DFT results

amorphous InGaZnO$_4$ with 6.9 OH/nm², gain peak (mostly the O-H stretch of hydrogen-bonded OH bonded to Ga and In) in the infrared difference spectrum (after less before, reacting groups only, field normal to the surface, 20 cm-1 line width) of the step O-H* + WF6 → O-WF5* + HF, 1.2 nm² cell by r²SCAN+rVV10 (remark: such values missed their lab check in r2SCAN+rVV10; one small patch, and a learned potential made the glass; the product may have lower forms) -> ω$_{harm}$ 3261 1/cm
amorphous In-Ga-Zn-O (In:Ga:Zn = 1:3:6), Zn atom (bonded to 5 O; 2.47 Å from the defect) at interstitial H (charge +1; as a hydroxyl; nearest metals Zn at 2.4 Å, Zn at 2.4 Å, Zn at 2.5 Å, In at 2.8 Å and Ga at 2.8 Å) by HSE06 on r²SCAN geometries (remark: such values missed their lab check; a learned potential made the glass; includes a lasting rearrangement of the glass) -> C_Q (e²qQ/h) of ⁶⁷Zn 21.7 MHz